First-principles data

compound  case  functional  remark  result
amorphous SiO2 with 4.1 OH per nm²  reaction O-H* + O-Sn(OMe)3* → (O)2Sn(OMe)2* + MeOH (later ligand exchange; following O-H* + Sn(OMe)4 → O-Sn(OMe)3* + MeOH; the grafted Sn is bonded to one O and one OH of the surface), 1.45 nm² cell  HSE06-D3(BJ)//r²SCAN+rVV10  r2SCAN+rVV10 missed its lab check on barriers; one patch of a glass that a learned potential made  activation energy 0.60 eV; reverse energy barrier from the product state before desorption 0.64 eV; overall energy barrier including desorption (largest rise from any state to a subsequent one) 0.75 eV
MFM capacitor at V = 0 (film: Pca21 ZrO2 (111), both electrodes: Ru (0001))  6 cation planes thick, hcp Ru strained to fit the film, abrupt single-domain model, polarization counted from cubic fluorite, with 1/2 O added and 1/2 H added for each outermost cation at its top interface, polarized away from the top interface  r²SCAN+rVV10  not checked against measurements  shift in the top-electrode electron injection barrier, referenced to the stoichiometric interface 0.35 eV
bare cubic TaN(100), distorted  surface N atom (bonded to 2 Ta, and to Si of the adsorbate; 1.2 Å above the adsorbate-free surface's top heavy atom) beside reacted SiCl2 (split into ClSi (on N and Ta) and Cl (on Ta)), coverage 0.65 per nm²  PBEsol ΔSCF on r²SCAN+rVV10 geometries  its lab check passed, but had no case like this; the thin slab distorts; the surface is metastable, as it has a lower form; includes a rearrangement of the slab; the slab is probably too thin, so it may be 0.4 eV off; other products may be lower  binding energy of the N 1s photoemission line (zero at the Fermi level, calibrated using one measured line) 396.40 eV; ΔBE(N 1s) vs. the substrate peak -2.23 eV
H-terminated Ge(100)-(2×1) (one H per dimer atom)  surface Ge atom (bonded to H and 2 Ge, and to C of the adsorbate; 0.1 Å above the adsorbate-free surface's top heavy atom) beside reacted InMe3 (split into C2H6In (on Ge) and CH3 (on Ge)), coverage 0.78 per nm²  PBEsol ΔSCF on r²SCAN+rVV10 geometries  its lab check passed, but had no case like this; a 3p hole stands in for the 3d one; other products may be lower  BE(Ge 3d5/2) relative to E_vac of the surface prior to adsorption (single-line experimental calibration) 34.08 eV; ΔBE(Ge 3d5/2) vs. the substrate peak 0.37 eV
amorphous form of In2O3  O atom (bonded to 3 In; to 4 In without the defect; 3.40 Å from the defect) at an O vacancy (charge 0; the missing O was bonded to 3 In; nearest metals In at 1.8 Å, In at 2.0 Å, In at 2.6 Å, In at 3.5 Å and In at 3.8 Å)  r2SCAN meta-GGA  not checked against measurements; a learned potential made the glass; the structure isn't a minimum in HSE06; with the core hole its sign may differ  initial-state contribution to the O 1s binding energy shift from the average over O atoms in the defect-free film -0.78 eV; O 1s BE shift (initial state only, same atom, defective minus pristine) -0.15 eV
clean Si(001)-(2×1) surface  reaction SiH2Br2(g) → SiH2Br* + Br* (dissociative adsorption; the two halves go to the two atoms of one dimer) at whichever two nearby dimer atoms give the lowest path (bare Si and bare Si), 2.36 nm² cell  r²SCAN+rVV10  this method missed its lab check on barriers  activation energy with respect to the adsorbed reactant 0.08 eV; overall energy barrier (largest rise from any state to a later one) 0.08 eV
monoclinic zirconia  Ga substituting for Zr, net spin 2 μB at charge +1 and 1 μB at charge 0, in a metastable form at charge +1  r²SCAN + one-dimensional multiphonon theory with HSE06 coupling  the same atoms are lower as another defect; one charge would lose its carrier to a band; the host also self-traps holes; from an extrapolated curve; such values missed their lab check badly, and real capture can be far faster  direct non-radiative multiphonon capture cross-section for holes at 300 K, defect initially in charge state 0 2.8e-17 cm²
amorphous HfO2 on monolayer WSe2  W atom (bonded to 5 Se at 2.47 to 2.54 Å; 3.0 Å from the defect's centre; 2.9 Å into the monolayer WSe2 from the other interface) at a Se vacancy with added 2 F (charge -2; 1.2 Å into the monolayer WSe2 from the interface) in a stack  HSE06 ΔSCF on HSE06+D3(BJ) geometries  atoms' shifts narrowly missed their lab check; one small model of the interface  W 4f core-level binding energy shift, referenced to the mean line inside monolayer WSe2 without the defect -1.27 eV
Ni on the Si site at the (112)[1-10] symmetric tilt grain boundary in C11b WSi2  substituting for Si 2.8 Å from the boundary plane, one solute atom per 0.82 nm²  r2SCAN meta-GGA  not checked against measurements  E_seg relative to a substitutional site in bulk WSi2 (negative if bound) -0.14 eV
a shorted capacitor of tetragonal (P4mm) BaTiO3 (001) on SrO-ended SrRuO3(001) and under TiN(001)  17 cation planes thick, ending in TiO2, cubic perovskite SrRuO3 and rock-salt TiN strained to fit the film, abrupt single-domain model, polarized away from the top interface  PBEsol on r²SCAN+rVV10 geometries  not checked against measurements; the top electrode is strained by up to 6.1%; sensitive to the k-mesh; sensitive to spin; a band edge is near the Fermi level in r2SCAN+rVV10, so carriers may spill into the film  out-of-plane electric field in the film (negative when opposite to the polarization) -0.1 MV/cm
N on O's site in amorphous Ga-Zn oxide (Ga:Zn = 5:1)  -  HISS  a learned potential made the glass; not checked against measurements, and a related check on crystals missed; a single hole may be bound too weakly  σ[ε(+1/0)], site-to-site 0.51 eV; σ[ε(0/-1)], site-to-site 0.26 eV; standard deviation of ε(+1/0) − E_VBM across sites 0.50 eV; standard deviation of ε(0/-1) − E_VBM across sites 0.31 eV
O vacancy with added N near the amorphous HfO2/amorphous InGa3Zn2O8 interface  1.4 Å into the amorphous InGa3Zn2O8 from interface 1  HISS  one site in one model; a metastable level in HSE06; the glass itself may hold the carrier; the defect moves or rebonds away from this site; a nearby site is lower; a lower state of another sort isn't counted; includes a wider rearrangement of the stack; an unsure charge correction; the same calculation in HSE06 missed its lab check  E_t − E_v (+3/+2), a-InGa3Zn2O8 3.12 eV
amorphous form of Ga2O3  O atom (bonded to 3 Ga; 3.28 Å from the defect) at an O vacancy (charge 0; the missing O was bonded to 3 Ga; nearest metals Ga at 1.4 Å, Ga at 1.8 Å, Ga at 2.2 Å, Ga at 2.8 Å and Ga at 3.0 Å)  LAK on r²SCAN geometries  such values missed their lab check; a learned potential made the glass  ¹⁷O quadrupolar coupling constant C_Q 5.41 MHz
initially unpassivated molybdenum (100) surface with bromine adsorbed to an areal density of 7.6 atoms/nm²  reaction Br(g) → Br(surface), 0.79 nm² cell  RPBE//r²SCAN+rVV10  r2SCAN+rVV10 missed its lab check; r2SCAN+rVV10's magnetism here may be an artefact  average reaction energy from zero to this coverage -3.35 eV
clean amorphous Al2O3 surface  ligand transfer O* + NbCl5 → O-NbCl4* + Cl*, which hands Cl to a top Al atom (originally bonded to 3 O), 1.11 nm² cell  r²SCAN+rVV10  not checked against measurements; a halogen has also taken the site of a surface O; one patch of a glass that a learned potential made  reaction energy from the separated reactants to the product, at the best site found -3.10 eV
perovskite (SrTiO3)_8 containing 2 substitutional Pb at Sr positions  one quasi-random cell, stress-free, space group Pm  r²SCAN+rVV10  not checked against measurements  theoretical energy band gap 2.5 eV
amorphous TiSi2O6  one Ne atom, at one cell's lowest site, centred 2.75 Å from the nearest atom of the undisturbed glass, closest contact Ne to O 2.86 Å, at rest  r²SCAN+rVV10  a learned potential made the glass; bonds of the glass change; counted from a lower form of the glass  net atomic charge on Ne (Bader) -0.02 e; maximum atomic displacement of the glass 0.73 Å; glass deformation energy E_def 0.00 eV
interstitial fluorine near the interface between amorphous Al2O3 and the underlying amorphous InGaZn4O7  0.3 Å into the amorphous Al2O3 from interface 1, bonded to 2 Al at charge +3, bonded to 1 Al + 1 Zn at charge -1  HSE06 hybrid DFT  one site in one model; the glass itself may hold the carrier; includes a wider rearrangement of the stack; involves a charge at which the stack's own anions bond to each other; the defect moves or rebonds away from this site; not converged with the cell's size; its depth differs with its charge; this method missed its lab check; includes rebonding  configuration coordinate displacement ΔQ for the +3/-1 transition 21.0 amu^½ Å
baddeleyite-type hafnium oxide  complex formed by S substituting for O and Cu in an interstitial position, charge +2, spin 1/2, on the O site with 3 Hf at a mean 2.08 Å, about C1 symmetry, nucleus: O with 1 Cu at 1.95 Å and 3 Hf at 2.14 to 2.18 Å, 1.95 Å from the atom with the most spin  r²SCAN on HSE06 geometries  in a test radical the isotropic part was over 25% off the all-electron value  ¹⁷O A_iso -33.1 MHz; anisotropic part b of the ¹⁷O hyperfine interaction (A∥ = a_iso + 2b) -16.2 MHz
TiO2 in the rutile structure with Y on 2 of the Ti sites and 1 O site left vacant in 8 formula units  lowest arrangement found, (101) film clamped to the lattice of SnO2, space group P1, the ideal rutile cell's axes  DFT (PBEsol)  not checked against measurements; the film keeps a shear from its dopants' order  length of lattice vector a 4.793 Å; lattice parameter b 4.779 Å; cell parameter along the c axis 3.120 Å
gas-phase conversion of Sn(CH3O)2(CH3)2 to Sn(CH3O)3(CH3) via protonolysis by CH3OH with release of CH4  -  PBE0-D3(BJ)//ωB97X-D3(BJ)  the same calculation in ωB97M-V missed its lab check on activation energies  activation enthalpy at 298 K relative to the separated reactants on the singlet surface 111.1 kJ mol⁻¹
amorphous Hf2Si2O5N2 network  reaction Hf-O + H2 → Hf-H + H-O of one molecule with one Hf-O bond, at one 2.17 Å bond picked as typical, with the attacked Hf bonded to 6 O and 1 N, and the leaving O to 1 Si and 2 Hf at angles of 98° and 121° to the bond, before the molecule comes  r²SCAN+rVV10  a learned potential made the glass  net atomic charge on the attacked Hf (Bader) 2.58 e; net Bader charge on the departing O -1.52 e
Co monomer on Ag(110)  -  transition-state theory on PBEsol with r²SCAN+rVV10's prefactor  the same calculation in r2SCAN+rVV10 missed its lab check on barriers; the adatom is metastable, as it's lower once it enters or rearranges the surface  jump rate per path in the next-easiest direction after the easiest at 25 °C 3e-13 s⁻¹; jump rate per path in the next-easiest direction after the easiest at 100 °C 3.3e-08 s⁻¹; jump rate per path in the next-easiest direction after the easiest at 250 °C 0.018 s⁻¹; jump rate per path in the next-easiest direction after the easiest at 400 °C 28 s⁻¹
aqueous oxidation of the Si-P bond of SiH2(OH)-PH2 (a cluster model of phosphorus-doped silicon) by ClO⁻  3 further explicit waters, etchant at 1 mol/L, multistep oxidation  ωB97M-V/C-PCM//B3LYP-D4  this method missed its lab check; only the oxidant's O transfer was searched, and its Cl transfer may be much faster  effective activation Gibbs energy at 25 °C (maximum rise above the lowest preceding minimum, reactants included) 41.9 kJ mol⁻¹; log10(k_Eyring/s⁻¹) per bond at 25 °C with 1 mol/L etchant 5.4